Formula & Symmetry & Method & Formation energy [eV/atom] \\
\hline
Ca2In17 intermetallic & R-3m & r2SCAN & -0.15 \\
MnRh5Zn4 intermetallic & P4/mmm & r2SCAN & -0.44 \\
LiMnH3 & Pmmn & r2SCAN & -0.22 \\
TiMo3 intermetallic & Fm-3m & r2SCAN & -0.10 \\
BaScSe3 (barium scandium selenide) & C2/m & r2SCAN+rVV10 & -1.87 \\
CuN4S4Cl2 & Pnma & r2SCAN+rVV10 & 0.17 \\
Ti5AgZn6 intermetallic & Immm & r2SCAN & -0.18 \\
TlScSe4 (thallium scandium selenide) & P4/nbm & r2SCAN+rVV10 & -0.93 \\
Tl2MoCl2F4 & C2/m & r2SCAN+U & -2.06 \\
Pd17In4Se4 (palladium indium selenide) & I4/m & r2SCAN & -0.43 \\
Li2Lu3Ge3 (lithium lutetium germanide) & Cmcm & r2SCAN & -0.71 \\
La3Co4Al2 intermetallic & C2/m & r2SCAN & -0.17 \\
Ba5P2OSe & Cmc21 & r2SCAN+rVV10 & -1.83 \\
ZnMnO3 (zinc manganese oxide) & Pnma & r2SCAN+U & -1.74 \\
Li2MgPdF6 (lithium magnesium palladium fluoride) & P1 & r2SCAN & -2.77 \\
RbZnScTe3 & Cmcm & r2SCAN+rVV10 & -1.17 \\
CsCoMo2O8 (cesium cobalt molybdenum oxide) & C2/m & r2SCAN+U & -1.85 \\
Rb2HfCl4F2 & C2/m & r2SCAN+rVV10 & -2.81 \\
C6H4N2O7U & P212121 & r2SCAN+rVV10 & -1.06 \\
RbTl2Ga3F12 (rubidium thallium gallium fluoride) & R-3m & r2SCAN & -2.76 \\
Sc7Pd3 intermetallic & P63mc & r2SCAN & -0.53 \\
C11H19N3O3 & P1 & r2SCAN+rVV10 & -0.30 \\
HfAu4 intermetallic & Pnma & r2SCAN & -0.43 \\
C20H20I2N8 & P-1 & r2SCAN+rVV10 & 0.05 \\
LiBrO4·3H2O & P63mc & r2SCAN+rVV10 & -0.82 \\
Li4RhH5 (lithium rhodium hydride) & I4/mmm & r2SCAN & -0.40 \\
Na2Pd(NO3)4 & P21/c & r2SCAN & -0.68 \\
Ba2Au3InSn4 intermetallic & P-4m2 & r2SCAN & -0.61 \\
PbCeAuTe3 & P21/m & r2SCAN+rVV10 & -0.86 \\
Tl3InS3 (thallium indium sulfide) & P21/m & r2SCAN+rVV10 & -0.59 \\
Sr3CuSn3 intermetallic & C2/m & r2SCAN & -0.64 \\
Na3In3GeO8 & R-3m & r2SCAN & -1.87 \\